r2SCAN+rVV10 gives BaTiO3 (perovskite, 8 f.u. cell, 1 Bi in place of Ba, 1 Sc in place of Ti) (single SQS, zero stress, space group R3m) (remark: not checked against measurements) an effective number of neighbours coordinating bismuth of 4.1, a maximum displacement d_max of Bi from its ideal site of 0.58 Å, an average Ti–ligand bond length of 1.937 Å, a shortest bond distance involving titanium of 1.849 Å, an effective number of neighbours coordinating titanium of 5 and a maximum displacement d_max of Ti from its ideal site of 0.25 Å.